Simulation summary

Fe3GaN in R-3m / DFT (r2SCAN) / Fe 3d contribution to N(E$_F$) in states per eV per Fe atom 0.27 / Ga 4s contribution to N(E$_F$) in states per eV per Ga atom 0.010 / Ga 4p contribution to N(E$_F$) in states per eV per Ga atom 0.033 / N 2p contribution to N(E$_F$) in states per eV per N atom 0.045